compound	space group	system	method	remark	result
CuTa₂W	-	(110) thin film, ~9 Å thick	MS-B86bl	-	WF 4.67 eV
Cr₂S₆Ta	#162	-	vdW-DF-cx	doubtful: it includes the strain energy of another functional's geometry	mixing energy relative to TaS₂ and CrS₂ in the P3̄m1 structure -42.60 meV/atom